First-principles data

antiperovskite AlCSc3 by DFT-r2SCAN -> formation energy -0.69 eV per atom
CoGe3Nb4 in I4/mcm, no. 140 by DFT-r2SCAN -> formation energy -0.42 eV per atom
As2BCs3 in Immm, no. 71 by r2SCAN+rVV10 -> formation energy -0.53 eV per atom
PbSe4Sr3 in I4/mmm, no. 139 by r2SCAN+rVV10 -> formation energy -1.96 eV per atom
beta-HgS in F-43m by DFT-r2SCAN -> formation energy -0.21 eV per atom [expt.: formation enthalpy = -53.6 kJ/mol (black, cubic)]
Ta8Nb in I4/mmm by DFT-r2SCAN -> formation energy 0.00 eV per atom
BiCaI in P4/nmm, no. 129 by optB86b-vdW -> formation energy -1.11 eV per atom
La3AlCl2 in P4/mmm by r2SCAN+rVV10 -> formation energy -1.22 eV per atom
Cl4HgRb2 in P4/mmm, no. 123 by r2SCAN+rVV10 -> formation energy -1.64 eV per atom
Rb2GeTe2S in C2/m by r2SCAN+rVV10 -> formation energy -0.87 eV per atom
LaNO2Zr in Pnma, no. 62 by r2SCAN+rVV10 -> formation energy -3.11 eV per atom
AgCdTeI in R3m by r2SCAN+rVV10 -> formation energy -0.38 eV per atom
Bi2Se3 in C2/m by r2SCAN+rVV10 -> formation energy -0.40 eV per atom [expt.: Bi2Se3 (R-3m): formation enthalpy = -33.45 kcal/mol, or -0.2901 eV/atom (298 K, thermochemical measurement)]
Ac2CsNaO4 in P-6m2, no. 187 by DFT-r2SCAN -> formation energy -2.70 eV per atom
Cu2GeS3 in Cmc2_1, no. 36 by DFT-HSE06 -> formation energy -0.41 eV per atom [expt.: Cu2GeS3 (Cc): formation enthalpy = -226 kJ/mol (298 K, EMF)]
AlAsSeZn in Pmm2, no. 25 by DFT-HSE06 -> formation energy -0.70 eV per atom